Simulation summary

Sn4CGe3 [P3m1], sheared by +5.4% between the [0001] and [1-100] axes
functional: DFT-HSE06
mean density of states in a window of roughly ±0.2 eV centred on E_F: 0.100 states/eV per atom
E(ε) − E(0): 7.439 meV/atom
τ: 1.740 GPa